Q: What does transition-state theory on rev-vdW-DF2//r2SCAN+rVV10 give for the reaction N-H* + SiMe3(NMe2) → N-SiMe3* + HNMe2 (SiMe3(NMe2) = (dimethylamino)trimethylsilane) on α-cristobalite SiO₂(101) surface with 4.9 NH₂ groups per nm² (at a gas pressure of 10 Pa, in a 1.63 nm² simulation cell) (remark: this method missed its lab check on sticking probabilities; the slab has a lower form; the surface is metastable, as it has a lower form)?
A: The log10 of the net rate per site in s⁻¹ at 150 °C, ignoring competing reactions is -11.3, the log10 of the net rate per site in s⁻¹ at 250 °C, ignoring competing reactions is -9.7, the log10 of the net rate per site in s⁻¹ at 350 °C, ignoring competing reactions is -8.5 and the log10 of the net rate per site in s⁻¹ at 450 °C, ignoring competing reactions is -7.7.

Q: What does transition-state theory on rev-vdW-DF2//r2SCAN+rVV10 give for the reaction Hhfac → C5HO2F6* + H* (Hhfac = hexafluoroacetylacetone (enol)) on amorphous Si3N4 with 4.3 NH2 and 4.3 NH per nm² (1.16 nm² cell, gas at 10 Pa) (remark: this method missed its lab check on sticking probabilities; its edge-sharing tetrahedra may be unusually reactive; no saddle was found; one patch of a glass that a learned potential made; the product can fall back, so it assumes a further step that takes 1 s; the slab has a lower form)?
A: The log10 of the net rate per site in s⁻¹ at 150 °C, ignoring competing reactions is 0.1, the log10 of the net rate per site in s⁻¹ at 250 °C, ignoring competing reactions is -2.6, the log10 of the net rate per site in s⁻¹ at 350 °C, ignoring competing reactions is -4.4 and the log10 of the net rate per site in s⁻¹ at 450 °C, ignoring competing reactions is -5.7.